DFT results

AgCu$_2$Sn(100) slab (space group Pmn2$_1$, orthorhombic), 4.4 Å film | GGA-PBEsol (remark: doubtful) | electronic density of states near the Fermi level (within about 0.2 eV) 0.390 states/eV per atom
PtNi3, (111) film, about 8 Å thick, with Fe for the outermost Pt | GGA-PBEsol | electronic density of states near the Fermi level (within about 0.2 eV) 1.425 states/eV per atom | spin polarization near E$_F$ -76.61 % | maximum atom-resolved spin moment 3.070 Bohr magnetons
Cu$_2$ZrP$_2$ (space group P$\bar{3}$m1, trigonal) | MS2 | electronic density of states near the Fermi level (within about 0.2 eV) 0.128 states/eV per atom
PdCrSb$_2$, (10$\bar{1}$0)-cut slab, about 7 Å thick, with As for the outermost Sb | AM05 | electronic density of states near the Fermi level (within about 0.2 eV) 0.602 states/eV per atom | spin polarization near E$_F$ 13.28 % | maximum atom-resolved spin moment 3.204 Bohr magnetons
B2 CoSi | GGA-PBEsol | electronic density of states near the Fermi level (within about 0.2 eV) 0.880 states/eV per atom | average Fermi velocity 2.439 10⁵ m/s | spin polarization near E$_F$ -54.90 % | maximum atom-resolved spin moment 0.506 Bohr magnetons
RuCoAl$_2$(110) slab (space group P4/mmm, tetragonal), 8.2 Å film | DFT-LDA | electronic density of states near the Fermi level (within about 0.2 eV) 0.966 states/eV per atom
Sc$_2$Al (space group P6$_3$/mmc, hexagonal) | GGA-PBEsol | electronic density of states near the Fermi level (within about 0.2 eV) 1.245 states/eV per atom
PdSi (space group P213), (001) surface, 7.3 Å film | GGA-PBE | electronic density of states near the Fermi level (within about 0.2 eV) 0.330 states/eV per atom